First-principles data

[DFT (LDA)] MgGeAs2 in I-42d, (110) surface, 10.6 Å film: surface energy γ = 0.8 J/m^2
[PET-OMat-S (machine-learned potential)] ordered AlP0.2As0.8 (11-20) surface in #160, 4.0 Å thick film: surface energy γ = 0.6 J/m^2
[PET-OMat-S (machine-learned potential)] θ-Al2Cu in I4/mcm, (100) surface, 15.2 Å film: surface energy γ = 1.2 J/m^2
[DFT-PBEsol] ordered ZnSe0.5Te0.5 (11-20) surface in #156, 4.1 Å thick film: surface energy γ = 0.3 J/m^2